Calculated properties

GaN (gallium nitride), lithium substitutional on gallium, charge +1, spin 3/2, about Cs symmetry, nucleus: Ga with 4 N at 1.93 to 1.95 Å, 1.95 Å from the atom with the most spin; HSE06 (remark: a lower, rearranged state exists; the ground state is unsure); quadrupole coupling eQVzz/h of ⁶⁹Ga 14.6 MHz; field-gradient asymmetry η 0.34; net spin on the atom (in its Voronoi cell) -0.007 electrons; net s spin on the atom (in its PAW sphere) -0.005 electrons; net p spin on the atom (in its PAW sphere) -0.011 electrons; net d spin on the atom (in its PAW sphere) 0.008 electrons
α-quartz silica, gallium substitutional on silicon, charge +1, spin 1, about C1 symmetry, nucleus: Ga with 4 O at 1.74 to 1.93 Å, part of the defect, 1.89 Å from the atom with the most spin; HSE06 (remark: HSE06, which gave the structure, may spread the hole too far); quadrupole coupling eQVzz/h of ⁶⁹Ga -57.6 MHz; field-gradient asymmetry η 0.57; net spin on the atom (in its Voronoi cell) -0.013 electrons; net s spin on the atom (in its PAW sphere) -0.009 electrons; net p spin on the atom (in its PAW sphere) -0.019 electrons; net d spin on the atom (in its PAW sphere) 0.007 electrons
InGaZnO4 (IGZO) (P2/m, #10), complex formed by zinc on the gallium site and gallium on the zinc site, Ga and Zn ordered in rows, charge +1, spin 1/2, about C1 symmetry, nucleus: Ga with 4 O at 1.86 to 1.90 Å, part of the defect, 4.17 Å from the atom with the most spin; r²SCAN on HSE06 geometries; quadrupole coupling eQVzz/h of ⁶⁹Ga 11.1 MHz; net spin on the atom (in its Voronoi cell) 0.000 electrons
β-gallium oxide, complex formed by hydrogen in an interstitial position and an iron substitutional on gallium, charge +1, spin 5/2, on the Ga site with 6 O at a mean 2.00 Å, about Cs symmetry, nucleus: Ga with 4 O at 1.83 to 1.85 Å, 3.31 Å from the atom with the most spin, mean of 2 alike; PBEsol on HSE06 geometries; quadrupole coupling eQVzz/h of ⁶⁹Ga 14.8 MHz; net spin on the atom (in its Voronoi cell) 0.010 electrons